{"compound": "B1-phase AlN with B occupying 2.08% of cation sites", "system": "relaxed lattice parameters and positions (zero stress), one Al47BN48 SQS, no configurational averaging", "method": "HSE06 on r2SCAN+rVV10 geometries", "remark": "the same calculation in r2SCAN+rVV10 missed its lab check", "ΔE relative to wurtzite [meV per formula unit]": 316.2}